{"formula": "GaAlNAs", "sg": "P3m1", "xc": "GGA-PBE", "unit-cell parameter a [angstrom]": 3.619, "lattice parameter c [angstrom]": 6.035, "density ρ [g/cm3]": 4.503, "mean nearest-neighbour distance [angstrom]": 2.077}
{"formula": "V3Ti3Al2C4", "sg": "P3m1", "xc": "GGA-PBEsol", "D(E) averaged from about 0.4 eV below to about 0.4 eV above EF [states/eV per atom]": 0.444}
{"formula": "InBP2", "sg": "R3m", "case": "(0001) in-plane biaxial strain of -2.4%", "xc": "LDA", "computed band-gap energy [eV]": 0.00}
{"formula": "Ti2RuFeO6", "sg": "R3", "xc": "CHGNet 0.3.0 (machine-learned potential)", "average volume per atom [Å³/atom]": 10.8}